LAK on r2SCAN geometries run on amorphous Ga2O3, O atom (of a hydroxyl; neighbours Ga at 1.90 Å (which has 5 O), Ga at 2.01 Å (6 O); H at 0.969 Å; 0.97 Å from the defect) at interstitial H (charge +1; as a hydroxyl; nearest metals Ga at 2.3 Å, Ga at 2.6 Å, Ga at 2.7 Å, Ga at 2.8 Å and Ga at 2.9 Å) (remark: such values missed their lab check; a learned potential made the glass; includes a lasting rearrangement of the glass) finished: ¹⁷O quadrupolar coupling constant C_Q = -7.41 MHz, asymmetry ηQ of the quadrupole coupling tensor = 0.48
DFT-r2SCAN run on amorphous In-Ga-Zn-O (In:Ga:Zn = 2:2:1), O atom (bonded to 2 In and 2 Ga at 1.88 to 2.45 Å), undefected host, quenched structure no. 6 (remark: such values missed their lab check; a learned potential made the glass) finished: ¹⁷O quadrupolar coupling constant C_Q = 4.44 MHz, asymmetry ηQ of the quadrupole coupling tensor = 0.55
LAK on r2SCAN geometries run on amorphous In-Ga-Zn oxide (In:Ga:Zn = 1:1:2), O atom (bonded to 1 Ga and 2 Zn; 3.96 Å from the defect) at an O vacancy holding one H (charge +1; as H on metal; the missing O was bonded to 1 In, 1 Ga and 2 Zn; nearest metals In at 2.0 Å, Zn at 2.3 Å, Zn at 2.4 Å, Ga at 2.7 Å and Zn at 3.5 Å) (remark: such values missed their lab check; a learned potential made the glass; includes a lasting rearrangement of the glass) finished: ¹⁷O quadrupolar coupling constant C_Q = 4.48 MHz
DFT-r2SCAN run on low-density amorphous InGaZnO4 (5.24 g/cm³), O atom (neighbours Ga at 1.85 Å (which has 4 O), Zn at 1.98 Å (4 O), Zn at 2.00 Å (4 O), Zn at 2.29 Å (4 O); 2.15 Å from the defect) at an O vacancy (charge +2; the missing O was bonded to 1 Ga and 2 Zn; nearest metals Zn at 1.9 Å, Zn at 2.0 Å, Ga at 2.2 Å, Zn at 3.3 Å and Ga at 3.5 Å) (remark: such values missed their lab check; a learned potential made the glass) finished: ¹⁷O quadrupolar coupling constant C_Q = -3.25 MHz, asymmetry ηQ of the quadrupole coupling tensor = 0.64
DFT-r2SCAN run on amorphous In-Ga-Zn-O (In:Ga:Zn = 10:1:1), O atom (bonded to 3 In and 1 Zn; 3.94 Å from the defect) at interstitial H (charge +1; as a hydroxyl; nearest metals In at 2.5 Å, In at 2.7 Å, Zn at 2.7 Å, In at 2.9 Å and In at 3.1 Å) (remark: such values missed their lab check; a learned potential made the glass) finished: ¹⁷O quadrupolar coupling constant C_Q = -2.43 MHz, asymmetry ηQ of the quadrupole coupling tensor = 0.64
DFT-r2SCAN run on amorphous In-Ga-Zn oxide (In:Ga:Zn = 1:2:1), O atom (bonded to 2 In, 1 Ga and 1 Zn; 3.92 Å from the defect) at interstitial H (charge +1; as a hydroxyl; nearest metals Ga at 2.5 Å, Ga at 2.5 Å, In at 2.6 Å, Ga at 2.9 Å and Ga at 3.3 Å) (remark: such values missed their lab check; a learned potential made the glass) finished: ¹⁷O quadrupolar coupling constant C_Q = 1.80 MHz, asymmetry ηQ of the quadrupole coupling tensor = 0.71
DFT-r2SCAN run on amorphous In-Ga-Zn-O (In:Ga:Zn = 4:1:1), O atom (bonded to 2 In, 1 Ga and 1 Zn at 1.99 to 2.23 Å), undefected host, quenched structure no. 4 (remark: such values missed their lab check; a learned potential made the glass) finished: ¹⁷O quadrupolar coupling constant C_Q = 2.88 MHz, asymmetry ηQ of the quadrupole coupling tensor = 0.31
HSE06 on r2SCAN geometries run on amorphous GaZnO_x (Ga/Zn = 1/2), O atom (bonded to 4 Zn; 3.24 Å from the defect) at an O vacancy (charge 0; the missing O was bonded to 1 Ga and 3 Zn; nearest metals Zn at 1.5 Å, Ga at 1.7 Å, Zn at 2.0 Å, Zn at 3.1 Å and Zn at 3.2 Å) (remark: such values missed their lab check; a learned potential made the glass) finished: ¹⁷O quadrupolar coupling constant C_Q = 1.97 MHz